- unpassivated, adsorbate-free Si(001) surface, 2×1, reaction Si4H10(g) → Si2H5* + Si2H5* (dissociative adsorption; the two halves go to facing atoms of two dimer rows) at whichever two nearby dimer atoms give the lowest path (bare Si and bare Si), 2.36 nm² simulation cell: r2SCAN+rVV10 (remark: not checked against measurements; a state with two lone dangling bonds may have a lower, spin-polarized form) ΔE_rxn from the separated reactants to the product -2.56 eV
- ZnInGaO4 (indium gallium zinc oxide) [R3m], Al_{Zn}, modeled as ordered, q = +1 defects at 1E20/cm³, no phonon scattering by electrons or holes: PBEsol (partly with r2SCAN force constants) + T-matrix and Boltzmann transport (remark: the same calculation in r2SCAN missed its lab check on dopants that give free carriers; the real, disordered material conducts heat much less well) mean phonon-defect scattering rate at 0.5 THz (mass perturbation only) 0.0019 ns⁻¹, mean phonon-defect scattering rate at 1 THz (mass perturbation only) 0.031 ns⁻¹, mean phonon-defect scattering rate at 1.5 THz (mass perturbation only) 0.16 ns⁻¹, mean phonon-defect scattering rate at 2 THz (mass perturbation only) 0.62 ns⁻¹, mean phonon-defect scattering rate at 3 THz (mass perturbation only) 8.0 ns⁻¹, mean phonon-defect scattering rate at 4 THz (mass perturbation only) 19 ns⁻¹
- solid Ga(C3H9As)I3 (C3H9As has SMILES C[As](C)C), molecular crystal, space group P-1: rev-vdW-DF2 (remark: this method missed its lab check on differences between like compounds; this functional's sublimation energies depend on the pseudopotentials) static-lattice sublimation energy 113.2 kJ mol⁻¹, enthalpy of sublimation at 298 K 108.8 kJ mol⁻¹, E(unrelaxed isolated molecule) − E(crystal per molecule) 132.4 kJ mol⁻¹, ΔE_intra (crystal conformation → relaxed gas-phase conformation) -19.2 kJ mol⁻¹
- second intermediate in the aqueous oxidation of the In-P bond of In(OH)2(H2O)-PH2 (a cluster model of InP) by H2O2 with H3O⁺, 3 further explicit waters, etchant at 1 mol/L, its parts already together, multistep oxidation; at this point: with the bond whole and a new group other than water on the metal after the oxidant has split: B3LYP-D4/C-PCM In(central)–P(leaving) bond length 2.584 Å
- ThCr2Si2-type YIr2Si2, relaxed using the r2SCAN functional: r2SCAN + Boltzmann transport with a constant relaxation time (remark: this method missed its lab check on Hall coefficients for a constant mean free path) ordinary Hall coefficient R0 at 295 K in a weak field parallel to a (negative for electron-like carriers) 5.77 ×10⁻¹⁰ m³/C, ordinary weak-field Hall coefficient at 295 K with the field along the c axis (negative for electron-like carriers) 4.29 ×10⁻¹⁰ m³/C, low-field ordinary Hall constant at 295 K, averaged over field directions (positive if hole-like) 5.28 ×10⁻¹⁰ m³/C
- CHCNCH* fragmentation step giving CHNC* + CH* on an Ru(10-11) slab: rev-vdW-DF2 d(C–C) at the saddle point for the bond being cleaved 1.84 Å, abs(ν_imag) at the TS, rigid slab 314 cm-1, net Bader charge of the adsorbate at the transition state -1.16 e, ZPVE correction to the forward barrier height -0.05 eV
- substitutional carbon (C_O) with additional fluorine near the a-Al2O3/a-InGaZnO4 heterointerface, distance from interface 1 into the amorphous InGaZnO4: 1.2 Å: TASK (remark: one site in one model; shallow levels aren't counted; a nearby site is lower; a lower state of another sort isn't counted; includes a wider rearrangement of the stack) stable charge state across the a-InGaZnO4 band gap 3 e
- α-quartz silica, P_{Si}–C_{O} center, charge +1, spin 1, about C1 symmetry, nucleus: O with 1 P at 1.53 Å and 1 Si at 1.68 Å, 2.66 Å from the atom with the most spin: hybrid DFT (HSE06) ¹⁷O HFC principal value Aii (lowest in magnitude) -4.29 MHz, oxygen-17 hyperfine interaction tensor eigenvalue with the middle absolute value -5.91 MHz, largest-magnitude principal value of the ¹⁷O hyperfine tensor -17.3 MHz, core spin-polarisation contribution to A_iso(¹⁷O) 3.67 MHz
- BaPb3 [R-3m], relaxed using the r2SCAN functional: r2SCAN + spin-orbit coupling ballistic-limit conductance per cross-sectional area, current crossing the (0001) plane 0.292 ×10¹⁵ S/m², ballistic-limit conductance per cross-sectional area, current crossing the (10-10) plane 0.199 ×10¹⁵ S/m², ballistic-limit conductance per cross-sectional area, current crossing the (11-20) plane 0.197 ×10¹⁵ S/m², ballistic-limit conductance per cross-sectional area, current crossing the (10-11) plane 0.204 ×10¹⁵ S/m²
- slab model of the tetragonal HfO2 (001) surface (P42/nmc, free-standing, 2 cation layers), indexed with a = 3.6 Å, b = 3.6 Å, c = 5.2 Å, 2 × (O → 2 F) per 25 Å² surface cell on each side: one-shot HSE06 on r2SCAN+rVV10 orbitals and geometries (remark: not checked against measurements; the film left that phase as it relaxed, and what it became depends on the search) excess energy normalised to surface area, averaged over both sides, taking the crystal and free HF and H2O at 0 K as zero -1.386 J m⁻², E_rel w.r.t. bulk monoclinic P21/c, HF(g) and H2O(g) at 0 K -944.0 meV per cation
- a free-standing (011) film of 8 cation layers cut from polar orthorhombic (Pca21) Hf0.5Zr0.5O2, polar axis c, Hf and Zr in alternate planes, with 2 × (F⁻ added on the positive face and O replaced by F on the negative face) per 37 Å² cell, faces named by its polarization as cut: HSE06 on r2SCAN+rVV10 geometries (remark: not checked against measurements; the film left that phase as it relaxed, and what it became depends on the search) excess energy normalised to surface area, averaged over both sides, taking the crystal and free HF and H2O at 0 K as zero 0.640 J m⁻², E_rel w.r.t. bulk monoclinic P21/c, HF(g) and H2O(g) at 0 K 253.7 meV per cation, E_vac(P+ face) − E_vac(P− face) 0.00 eV
- the gas-phase dissociative electron attachment e⁻ + Cu(acac)(OH2) → Cu(OH2)⁻ (as loosely held pieces) + acac, acac: acetylacetonato: r2SCAN-D4//ωB97X-D3(BJ) (remark: not checked against measurements) thermochemical threshold at 0 K 2.56 eV
- adsorbed Cl atom on Cl-precovered Ir(111), precoverage 6.8 × 10¹⁴ cm⁻², periodic surface cell of 1.03 square nanometres: rev-vdW-DF2 total net Bader charge summed over the adsorbate atoms -0.38 e, adsorption-induced work function change 0.42 eV, upper end of the adsorbate's harmonic vibrational spectrum 287 cm-1
- adsorbate-free CoSi2(111) cut to expose an intact Si-Co-Si sandwich layer, surface Si atom (bonded to 3 Co and 2 Si, and to Cl of the adsorbate; level with the adsorbate-free surface's top heavy atom) beside reacted GeCl4 (split into Cl3Ge (on Co and Si) and Cl (on Co and Si)), coverage 0.91 × 10¹⁴ cm⁻²: RPBE ΔSCF on r2SCAN+rVV10 geometries (remark: its lab check passed, but had no case like this; other products may be lower) Si 2p3/2 core-electron binding energy (CEBE) from EF on a scale anchored to one measured line 99.81 eV, Si 2p3/2 chemical shift referenced to the substrate's own Si 2p3/2 line 0.32 eV
- elementary step Mo(NH2)I* → MoI* + NH2* on the Mo/N termination of β-Mo2N(001): rev-vdW-DF2 breaking Mo-N bond distance at the TS 2.81 Å, abs(ν_imag) at the TS, rigid slab 200 cm-1, net Bader charge of the adsorbate at the transition state -0.65 e, ZPVE correction to the forward barrier height -0.04 eV
- single Al adatom at an A-type step on Al(111) with Mn in every other edge site: transition-state theory on RPBE with PBEsol's prefactor (remark: the same calculation in r2SCAN+rVV10 missed its lab check on barriers; the adatom is partly embedded, or the surface buckles under it; the added element's arrangement is assumed) Γ_edge per path for hops along the step foot at 25 °C 3.3e+07 s⁻¹, Γ_edge per path for hops along the step foot at 100 °C 3.7e+08 s⁻¹, Γ_edge per path for hops along the step foot at 250 °C 5.8e+09 s⁻¹, Γ_edge per path for hops along the step foot at 400 °C 2.7e+10 s⁻¹
- wurtzite Al0.83Sc0.17N with Gd on 2.08% of the cation sites, stress-free, one quasi-random Al39Sc8GdN48 cell: DFT (r2SCAN) (remark: not checked against measurements) a-axis lattice constant 3.196 Å, lattice constant c 5.037 Å
- bare, unpassivated (10-10) GaN, surface Ga atom (bonded to 4 N; 0.8 Å below the surface's top heavy atom; one of 6 alike): r2SCAN+rVV10 shortest Ga–N bond 1.88 Å, longest Ga–N bond length 2.03 Å
- reaction Mo(CH2CHCH2)Cp(CO)2* → MoCp(CO)2* + CH2CHCH2* on Mo(110) precovered with 11.4 H per nm², periodic surface cell of 1.75 square nanometres: optB88-vdW//rev-vdW-DF2 (remark: the same calculation in rev-vdW-DF2 missed its lab check on clean surfaces' barriers; the path may rise further; only an estimate, as no saddle converged) transition-state energy relative to the gas-phase reactant -2.79 eV
- amorphous In-Ga-Zn-O (In:Ga:Zn = 1:2:1), In atom (with a share of the trapped electrons; neighbours O at 2.09, 2.10, 2.17 and 2.62 Å; nearest metal In at 2.73 Å; 3.89 Å from the defect) at an O vacancy holding one H (charge -1; as H on metal; the missing O was bonded to 1 Ga and 3 Zn; nearest metals Zn at 1.7 Å, Zn at 1.8 Å, Zn at 2.3 Å, Ga at 2.8 Å and In at 3.5 Å): DFT (r2SCAN) (remark: a learned potential made the glass; metals trap two of the electrons, and in HSE06 such forms are almost never as stable as charge +1) change in atomic-sphere s occupancy Δns (same atom, with the defect minus without) 0.16
- regular near-interface Si-Si bond in SiO2/Si(001) after O addition (model 3), z = 1.6 Å into Si, with z = 0 at interface 1: HISS (remark: one site in one model; the defect moves or rebonds away from this site; not checked against measurements) O binding energy at fixed charge state q = +2 (free-atom reference, positive = bound) 7.47 eV
- one K atom on free-standing monolayer 1H-MoS2 with one Mo vacancy: HSE06+rVV10 on r2SCAN+rVV10 geometries (remark: not checked against measurements) permeation barrier across the sheet, referenced to the landing site 2.41 eV
- β-gallium oxide [C2/m], Mn_{Ga}, 4i site, CN = 6 (O), mean d = 2.00 Å: DFT (r2SCAN) Bader charge of the Mn atom in charge state +1 2.03 e, Bader charge of the Mn atom in charge state 0 1.86 e, Bader charge of the Mn atom in charge state -1 1.53 e
- surface dissociation step AlHI* + * → AlH* + I* on Al/Rh-terminated RhAl(110): harmonic transition-state theory on r2SCAN+rVV10//rev-vdW-DF2 (remark: the same calculation in rev-vdW-DF2 missed its lab check on barriers; a bond is so stretched that an adsorbate may be little more than its pieces) 200 °C forward rate constant, log10(k/s⁻¹) 6.2, 300 °C forward rate constant, log10(k/s⁻¹) 7.3, 400 °C forward rate constant, log10(k/s⁻¹) 8.0
- amorphous MoO3, OH coverage 4.1 nm⁻² (native MoOx model), HfCl4 adsorbed on a full inhibitor layer of (dimethylamino)trimethylsilane (bound by SiMe3(NMe2) + H* → SiC3H9* + C2H7N; 2.7 per nm²), less one molecule per cell,, 1.46 nm² periodic slab model: ωB97M-V//r2SCAN+rVV10 (remark: not checked against measurements; one patch of a glass that a learned potential made) E_ads of the molecule (negative = bound) -1.24 eV
- amorphous In-Ga-Zn-O (In:Ga:Zn = 1:4:1), Ga atom (bonded to 4 O; 3.77 Å from the defect) (the higher in coupling of 2 such) at an O vacancy holding one H (charge -1; as H on metal; the missing O was bonded to 1 In and 2 Ga; nearest metals Ga at 1.4 Å, In at 1.9 Å, Ga at 2.1 Å, In at 3.4 Å and Ga at 3.5 Å): LAK on r2SCAN geometries (remark: such values missed their lab check; a learned potential made the glass; metals trap two of the electrons, and in HSE06 such forms are almost never as stable as charge +1) ⁷¹Ga C_Q 25.9 MHz
- gas-phase EI fragmentation pathway TiClI + e⁻ → TiI + Cl⁺ + 2e⁻: ωB97M-V//ωB97X-D3(BJ) (remark: not checked against measurements) thermochemical threshold at 0 K 17.99 eV
- shorted MIM capacitor with a wurtzite Al0.67Sc0.33N(0001) layer and SrIrO3(001) electrodes (SrO termination), 8 cation planes thick, ordered alloy with zigzag chains of the rarer cation, cubic perovskite SrIrO3 strained to fit the film, single domain: r2SCAN+rVV10 (remark: not checked against measurements) minimum in-plane principal strain applied to the electrode to match the film (positive for tension) 0.6 %, max. principal electrode strain for lattice matching to the film (tensile > 0) 5.1 %
- gaseous SbMe2(iPr), name: isopropyldimethylantimony: ωB97M-V//ωB97X-D3(BJ) (remark: not checked against measurements) vertical ionisation energy (VIE) 8.15 eV, adiabatic ionization potential 7.66 eV
- a (001) superlattice of rutile TiO2 and GeO2, 3 and 3 cation planes in turn, stress-free, space group Amm2, the ideal rutile cell's axes a ≤ b: r2SCAN+rVV10 (remark: not checked against measurements) a-axis lattice constant 4.488 Å, lattice constant b 4.488 Å, lattice parameter c 2.930 Å, V/f.u. 29.51 Å³, maximum deviation of the cell angles from 90° 0.3 deg
- bare RuAl(110), surface Ru atom (bonded to 6 Al and 4 Ru, and to N of the adsorbate; 0.1 Å above the adsorbate-free surface's top heavy atom) beside reacted NO (split into N (on Al and Ru) and O (on Al and Ru)), coverage 1.00 per nm²: PBEsol ΔSCF on r2SCAN+rVV10 geometries (remark: its lab check passed, but had no case like this; other products may be lower) Ru 3d5/2 chemical shift referenced to the substrate's own Ru 3d5/2 line 0.77 eV
- wurtzite GaN doped with 8.33% In on the cation sites, (0001)-oriented film at +2% biaxial strain, single Ga44In4N48 special quasirandom structure: DFT (r2SCAN) (remark: not checked against measurements) ε11^S (static, ⊥ c) 10.59, εzz (static, z ∥ c) at constant strain 11.23